First-principles data

Within LDA on r2SCAN+rVV10 geometries, a ferroelectric Pca2_1 Hf0.5Zr0.5O2(001) film sandwiched between N-terminated TiN(111) electrodes under short-circuit conditions (8 cation planes thick, ordered alloy, rock-salt TiN strained to fit the film, abrupt single-domain model, polarization counted from cubic fluorite, with 1 O removed for each outermost cation at its top interface, at the top electrode) (remark: the same calculation in r2SCAN+rVV10 missed its lab check; an electrode reconstructed; includes any change in the interface's bonding) is found to have a change in the electron barrier on polarization switching (pointing away from the electrode minus toward it) of 1.51 eV. a shorted capacitor of polar (Pca21) Hf0.5Zr0.5O2 (001) between Mo(110) electrodes (8 cation planes thick, ordered alloy, bcc Mo strained to fit the film, single domain, polarization counted from cubic fluorite, with Si in place of all the outermost cations at its top interface, at the top electrode) was studied in r2SCAN+rVV10 (remark: this method missed its lab check; an interface reacted; includes any change in the interface's bonding), where its change in the electron barrier on polarization switching (pointing away from the electrode minus toward it) equals 0.74 eV and its effective screening length equals 0.066 Å.